DFT results

LDA predicts that rubidium oxide (Rb2O) in R-3m (remark: doubtful: it includes the strain energy of another functional's geometry) has an energy per atom referenced to the Fm-3m structure of 49.18 meV atom⁻¹.

PBEsol+D3(BJ) gives AuSr2P in R3m an energy per atom referenced to the Fm-3m structure of 151.9 meV atom⁻¹.